monoclinic Ta$_2$ZrNbSi$_3$Ge (Pm), 2 + 2 superlattice | PBEsol | average distance d$_{avg}$ from Nb to the 12 nearest atoms 2.897 Å | average distance d$_{avg}$ from Zr to the 12 nearest atoms 2.943 Å